compound & system & method & remark & isotropic hyperfine coupling constant A$_{iso}$ of the 67Zn nucleus with the most spin density, charge state +1 [MHz] \\
\hline
interstitial Zn near the interface of amorphous SiO$_{2}$ on amorphous InGaZnO$_{4}$ (model 2) & 3.9 Å into the amorphous SiO2 from interface 2, bonded to 3 O at charge +2, unbonded at charge 0 & HSE06 hybrid DFT & one site in one model; this method missed its lab check & 1699.8 \\